{"formula": "Mn₂Fe₃Co₂Pt", "sg": "C2/m", "case": "uniaxial ε_[001] = +3.6%, ε_⊥ = 0", "xc": "DFT-PBEsol", "net magnetization [μ_B/atom]": 2.2}
{"formula": "OsMn₂Al₃", "sg": "P4/mmm", "xc": "PBEsol+SOC", "net magnetization [μ_B/atom]": 0.7}
{"formula": "Fe₂PtAl₃", "sg": "P4/mmm", "case": "uniaxially strained by +2% along [100]", "xc": "SOGGA", "net magnetization [μ_B/atom]": 0.1}
{"formula": "FeBi2O6", "sg": "Pnnm", "case": "at 5 GPa", "xc": "DFT-PBEsol", "net magnetization [μ_B/atom]": 0.2}
{"formula": "Ti₈Fe₆IrRh", "sg": "I4/mmm", "xc": "DFT (LDA)", "net magnetization [μ_B/atom]": 0.1}
{"formula": "Ca₂Co₂Cu", "sg": "Immm", "case": "uud spin arrangement", "xc": "DFT-r2SCAN", "net magnetization [μ_B/atom]": 0.2}
{"formula": "Y2MnZrS6", "sg": "R3", "case": "spins parallel", "xc": "DFT-PBEsol", "net magnetization [μ_B/atom]": 0.5}
{"formula": "Co₅Si", "sg": "P3̄m1", "xc": "DFT-r2SCAN", "net magnetization [μ_B/atom]": 1.4}
{"formula": "Fe₂PtMnNi₄", "sg": "P4/mmm", "xc": "DFT-r2SCAN", "net magnetization [μ_B/atom]": 1.7}
{"formula": "LaIrSbO₆", "sg": "P312", "case": "-4.5% biaxial strain parallel to (0001)", "xc": "SCAN", "net magnetization [μ_B/atom]": 0.1}
{"formula": "FePb", "sg": "P6/mmm", "xc": "MS2", "net magnetization [μ_B/atom]": 1.2}
{"formula": "Co₄N", "sg": "Pm3̄m", "case": "+0.75% biaxial strain parallel to (001)", "xc": "DFT-PBEsol", "net magnetization [μ_B/atom]": 1.2}
{"formula": "Ru4CoAu4", "sg": "I4/mmm", "case": "-1.2% biaxial strain in the (100) plane", "xc": "DFT-PBEsol", "net magnetization [μ_B/atom]": 0.4}
{"formula": "YMn₂Co₂", "sg": "I4/mmm", "case": "lattice fixed to that of YTi₂Co₂", "xc": "DFT-r2SCAN", "net magnetization [μ_B/atom]": 1.8}
{"formula": "HfTiVSe₆", "sg": "Cm", "xc": "vdW-DF-C09", "net magnetization [μ_B/atom]": 0.1}
{"formula": "Rb₂AgCrI₆", "sg": "P3̄m1", "xc": "DFT-r2SCAN", "net magnetization [μ_B/atom]": 0.3}
{"formula": "K₂MnCl₄Br₂", "sg": "I4/mmm", "xc": "DFT-HSE06", "net magnetization [μ_B/atom]": 0.3}
{"formula": "CaCoNiGe₂", "sg": "P4₂/mmc", "xc": "DFT-PBEsol", "net magnetization [μ_B/atom]": 0.1}
{"formula": "Mn₄Fe₃Pt", "sg": "Fmmm", "case": "lattice fixed to that of Mn₄Fe₃Ni", "xc": "DFT-PBEsol", "net magnetization [μ_B/atom]": 1.6}
{"formula": "Pt₃Ni₃Mg₂", "sg": "Pmmm", "case": "lattice fixed to that of Pt₃Ni₃Zn₂", "xc": "DFT-HSE06", "net magnetization [μ_B/atom]": 0.3}
{"formula": "MnHfF₆", "sg": "Fm3̄m", "case": "all spins aligned parallel", "xc": "r²SCAN0", "net magnetization [μ_B/atom]": 0.6}
{"formula": "GdIn₄", "sg": "P2₁/m", "xc": "DFT-PBEsol", "net magnetization [μ_B/atom]": 1.4}
{"formula": "Pb2VMo2Se10", "sg": "P-3m1", "case": "on the lattice of Sn2VMo2Se10", "xc": "rVV10", "net magnetization [μ_B/atom]": 0.1}
{"formula": "FePt₂Ni₆", "sg": "C2/m", "xc": "DFT-PBEsol", "net magnetization [μ_B/atom]": 0.8}